MACE-MPA-0 (machine-learned potential) run on HfBiCuS4 (Imma), Zr on the Hf site, 1 of 4 replaced finished: substitution energy E_sub = 0.11 eV
PBEsol run on Ca2Pt3CuGa4 (P-4m2), Sc substituting for Ca, 1 in 8 finished: substitution energy E_sub = 0.22 eV
BEEF-vdW run on lithium niobate-type TiMgO3, Sn on the Mg site, 1 of 8 replaced finished: substitution energy E_sub = 4.89 eV
r2SCAN run on Al2Ta5ZrC4 (P-3m1), Ti on the Ta site (site 3 of 3), 1 of 20 replaced finished: substitution energy E_sub = -0.87 eV
PBEsol run on Cs2ZrBr5I (I4mm), Ba substituting for Cs, 1 in 8 finished: substitution energy E_sub = -0.49 eV
HSE06 run on α-CuI2O6, N on the O site (site 3 of 6), 1 of 24 replaced (remark: doubtful: it includes the strain energy of another functional's geometry) finished: substitution energy E_sub = 4.38 eV
WC run on V2CS (P63/mmc), Zr on the vanadium site, 1 of 16 replaced (remark: doubtful: it includes the strain energy of another functional's geometry) finished: substitution energy E_sub = -0.65 eV
LDA run on 1T-PtSe2 (P-3m1), In on the Pt site, 1 of 9 replaced (remark: doubtful: it includes the strain energy of another functional's geometry) finished: substitution energy E_sub = 0.44 eV
PBEsol run on WSi (P4/nmm), As on the Si site, 1 of 16 replaced finished: substitution energy E_sub = 0.77 eV
PBEsol run on ordered In0.125Al0.875As (Pmm2), Pb on the In site, 1 of 4 replaced (remark: doubtful) finished: substitution energy E_sub = 1.47 eV
r2SCAN+rVV10 run on Li2KAs (Pmmn), Zn on the Li site, 1 of 32 replaced (remark: doubtful: it includes the strain energy of another functional's geometry) finished: substitution energy E_sub = 1.58 eV
PBEsol run on Co2B (I4/mcm), Sc on the Co site, 1 of 16 replaced finished: substitution energy E_sub = -0.04 eV
r2SCAN-L run on AlN, Na on the Al site, 1 of 24 replaced (remark: doubtful: it includes the strain energy of another functional's geometry) finished: substitution energy E_sub = 6.97 eV
HSE06 run on ordered Mg0.375Zn0.625S0.875Se0.125 (P3m1), Al on the Zn site (site 5 of 5), 1 of 15 replaced (remark: doubtful: it includes the strain energy of another functional's geometry) finished: substitution energy E_sub = 1.40 eV
r2SCAN+rVV10 run on alpha-PbO2-type GeO2, Au on the Ge site, 1 of 16 replaced finished: substitution energy E_sub = 7.11 eV
r2SCAN-L run on Ta2PtSe6, W on the Ta site in a sheet, 1 of 6 replaced finished: substitution energy E_sub = 1.77 eV
HSE06 run on ordered InAs0.5Sb0.5 (I-42d), S on the As site, 1 of 8 replaced (remark: doubtful: it includes the strain energy of another functional's geometry) finished: substitution energy E_sub = 0.31 eV
HSE06 run on YLaK2O4 (P2/m), Rb on the K site (site 2 of 2), 1 of 8 replaced finished: substitution energy E_sub = 0.32 eV
r2SCAN run on LaSbO4 (C2/c), Ba on the La site, 1 of 8 replaced finished: substitution energy E_sub = 4.71 eV
r2SCAN run on GeSi2 (Fmmm), As on the Ge site (next to 2 Ge and 2 Si), 1 of 12 replaced finished: substitution energy E_sub = 0.34 eV
PBEsol run on scheelite-type MoSrO4, Ru on the Sr site, 1 of 4 replaced finished: substitution energy E_sub = 9.55 eV
r2SCAN+SOC run on Zn5HgSe6 (P1), Al on the Zn site (site 1 of 5), 1 of 20 replaced (remark: doubtful: it includes the strain energy of another functional's geometry) finished: substitution energy E_sub = 0.88 eV
r2SCAN+rVV10 run on pyrite-type PbO2, Al on the Pb site, 1 of 16 replaced finished: substitution energy E_sub = -3.43 eV
TM run on TiS3 (P21/m), Ir substituting for Ti, 1 in 8 (remark: doubtful: it includes the strain energy of another functional's geometry) finished: substitution energy E_sub = 5.07 eV
MACE-MPA-0 (machine-learned potential) run on MnMo2Ti (F-43m), Ni on the Mn site, 1 of 8 replaced finished: substitution energy E_sub = 0.28 eV
r2SCAN run on BiMnMg14 (P-6m2), Cd on the Mg site (next to 2 Bi and 10 Mg), 1 of 42 replaced finished: substitution energy E_sub = -0.06 eV
PET-MAD-S 1.6 (machine-learned potential) run on La6P5S (C2/m), Y on the La site (site 2 of 2), 1 of 18 replaced finished: substitution energy E_sub = 0.14 eV
r2SCAN+rVV10 run on Te4O9 (R-3), Ir on the Te site (6-fold site), 1 of 16 replaced (remark: doubtful) finished: substitution energy E_sub = 2.18 eV
TPSS run on VCaB4 (P6/mmm), Nb on the vanadium site, 1 of 4 replaced (remark: doubtful: it includes the strain energy of another functional's geometry) finished: substitution energy E_sub = -0.21 eV
r2SCAN+D4 run on CuKSe (P63/mmc), Br on the Se site, 1 of 8 replaced finished: substitution energy E_sub = 1.42 eV
r2SCAN+SOC run on SnCu3 (P63/mmc), In on the Cu site, 1 of 18 replaced (remark: doubtful: it includes the strain energy of another functional's geometry) finished: substitution energy E_sub = 0.95 eV
PBEsol run on α-Ta2C (P-3m1), Zr on the Ta site, 1 of 18 replaced finished: substitution energy E_sub = 0.23 eV